Computed values

orthorhombic MoO3(100) with a monoclinic ZrS3(001) overlayer
functional: r²SCAN+rVV10
work of separation W_sep: 0.23 J m-2
smallest cross-interface atomic separation: 3.16 angstrom
interface dipole: -0.36 eV

F-43m AlP(110) on I-42d AgGaS2(101)
functional: r²SCAN+rVV10
work of separation W_sep: 0.89 J m-2
smallest cross-interface atomic separation: 2.15 angstrom
interface dipole: -0.25 eV

Cu(001) deposited on bismite-type Bi2O3(010)
functional: r²SCAN+rVV10
remark: this method failed a lab check: a work of adhesion's change between two substrates
work of separation W_sep: 0.79 J m-2
W_ad (capped at 2γ_metal): 0.79 J m-2
Young–Dupré contact angle: 127 degrees

W(110) deposited on Si-terminated 312 MAX-type Ti3SiC2(0001)
functional: r²SCAN+rVV10
work of separation W_sep: 4.77 J m-2
W_ad (capped at 2γ_metal): 4.77 J m-2
Young–Dupré contact angle: 77 degrees
separation between the metal and substrate slabs: 2.04 angstrom

tetragonal CuGaTe2(110) with a rhombohedral NiS(11-20) overlayer
functional: r²SCAN+rVV10
remark: this method failed a lab check: work of separation
work of separation W_sep: 0.50 J m-2

cubic HfPdSn(100) with a rock-salt ThP(100) overlayer
functional: r²SCAN+rVV10
remark: this method failed a lab check: work of separation
work of separation W_sep: 1.66 J m-2

Fm-3m CaO(100) on Amm2 BaTiO3(010)
functional: r²SCAN+rVV10
work of separation W_sep: 0.67 J m-2
smallest cross-interface atomic separation: 2.28 angstrom
interface dipole: -0.54 eV

β-K2SO4(001) with a tetragonal Ta2B(101) overlayer
functional: r²SCAN+rVV10
remark: this method failed a lab check: work of separation
work of separation W_sep: 0.74 J m-2

tetragonal Si3Ge(110) [diamond structure (100)] with a hexagonal WSe2(0001) overlayer
functional: r²SCAN+rVV10
work of separation W_sep: 0.32 J m-2
smallest cross-interface atomic separation: 2.79 angstrom
interface dipole: -0.61 eV

C2/m CuAl(001) on I4/mmm TiAl3(001)
functional: r²SCAN+rVV10
work of separation W_sep: 3.02 J m-2
smallest cross-interface atomic separation: 2.35 angstrom
contact potential difference Φ(CuAl) − Φ(TiAl3): 0.11 eV

rhombohedral Sr2NBr(0001) with a cubic Li2S(111) overlayer
functional: r²SCAN+rVV10
work of separation W_sep: 0.18 J m-2
smallest cross-interface atomic separation: 2.92 angstrom
interface dipole: -0.14 eV

rhombohedral AgScO2(0001) with a β-MoTe2(001) overlayer
functional: r²SCAN+rVV10
remark: this method failed a lab check: work of separation
work of separation W_sep: 1.14 J m-2

hexagonal LiO(11-20) with a cubic ZnS(110) overlayer
functional: r²SCAN+rVV10
work of separation W_sep: 0.79 J m-2
smallest cross-interface atomic separation: 2.10 angstrom
interface dipole: 1.27 eV

cubic Ge(111) with a hexagonal InN(10-10) overlayer
functional: r²SCAN+rVV10
ideal work of separation: 2.08 J m-2
min. cross-interface atomic distance: 1.95 angstrom
interface dipole: -0.35 eV

triclinic Te3SeO8(001) with a trigonal CaCd2Sb2(0001) overlayer
functional: r²SCAN+rVV10
work of separation W_sep: 0.29 J m-2
smallest cross-interface atomic separation: 2.47 angstrom
interface dipole: 0.60 eV

cubic AlSb(110) with a hexagonal MnSb(10-11) overlayer
functional: r²SCAN+rVV10
remark: this method failed a lab check: work of separation
work of separation W_sep: 1.04 J m-2

cubic Si(100) with a rhombohedral La4Ti3O12(10-14) overlayer
functional: r²SCAN+rVV10
work of separation W_sep: 1.65 J m-2
smallest cross-interface atomic separation: 1.69 angstrom
interface dipole: -2.38 eV

monoclinic As2Te3(100) with a NaCl-type ThSe(100) overlayer
functional: r²SCAN+rVV10
remark: this method failed a lab check: work of separation
work of separation W_sep: 0.52 J m-2

cubic CaF2(110) with a CdSb-type ZnAs(010) overlayer
functional: r²SCAN+rVV10
work of separation W_sep: 0.49 J m-2
smallest cross-interface atomic separation: 2.00 angstrom
interface dipole: 1.46 eV

cubic BaO(100) with a cubic Si(100) overlayer
functional: r²SCAN+rVV10
work of separation W_sep: 2.22 J m-2
smallest cross-interface atomic separation: 1.75 angstrom
interface dipole: 4.06 eV

monoclinic HfTe3(001) with an orthorhombic Y3Ge5(001) overlayer
functional: r²SCAN+rVV10
work of separation W_sep: 0.58 J m-2
smallest cross-interface atomic separation: 3.18 angstrom
contact potential difference Φ(Y3Ge5) − Φ(HfTe3): -0.61 eV

F-43m NbFeSb(110) on P-4m2 AlInAs2(100) [zincblende (110)]
functional: r²SCAN+rVV10
work of separation W_sep: 2.45 J m-2
smallest cross-interface atomic separation: 2.37 angstrom
interface dipole: -0.09 eV

orthorhombic SrSn(010) with an orthorhombic Zr3AlN(010) overlayer
functional: r²SCAN+rVV10
work of separation W_sep: 1.75 J m-2
smallest cross-interface atomic separation: 3.01 angstrom
contact potential difference Φ(Zr3AlN) − Φ(SrSn): 1.89 eV

cubic K2Se(111) with a body-centered tetragonal In(001) overlayer
functional: r²SCAN+rVV10
remark: this method failed a lab check: work of separation
work of separation W_sep: 0.46 J m-2